Computed values

We ran r²SCAN+D3(BJ)-ATM on Cu₅P₂ (Ibam, No. 72) and found that its heat of formation is 0.0 eV per atom.
When TiSn₂S₂SeTe₃ (P1, No. 1) is calculated with PET-OMat-S (machine-learned potential) (remark: doubtful: it includes the strain energy of another functional's geometry), the heat of formation is -0.4 eV per atom.
We ran rVV10 on W3ReSe4Te4 (Imm2) and found that its heat of formation is -0.1 eV per atom.
We ran r²SCAN+D3(BJ) on Sb₂SeTe₂ (C2/m, No. 12) and found that its heat of formation is -0.2 eV per atom.
We ran r2SCAN on Pb₂FeNbO₆ (Fm-3m, No. 225) and found that its heat of formation is -2.0 eV per atom.
We ran PBEsol on TiTa₃NbC₄ (Cm, No. 8) and found that its heat of formation is -0.8 eV per atom.
We ran PBEsol on UReB₄ (Cmmm, No. 65) and found that its heat of formation is -0.5 eV per atom.
We ran PBEsol on InNiF6 (R-3) (remark: doubtful) and found that its heat of formation is -2.0 eV per atom.
When BaNiGe (P4/nmm, No. 129) is calculated with PET-OMat-S (machine-learned potential), the heat of formation is -0.5 eV per atom.
We ran MACE-MPA-0 (machine-learned potential) on Mn₂Co₂Ni₅ (C2/m, No. 12) and found that its heat of formation is 0.0 eV per atom.
When KNaCdSnS₄ (I-4, No. 82) is calculated with PBEsol+D3 (remark: doubtful: it includes the strain energy of another functional's geometry), the heat of formation is -0.9 eV per atom.
We ran SevenNet-l3i5 (machine-learned potential) on ordered La₂TiN₂Te₀.₅S₁.₅ (Amm2, No. 38) and found that its heat of formation is -1.8 eV per atom.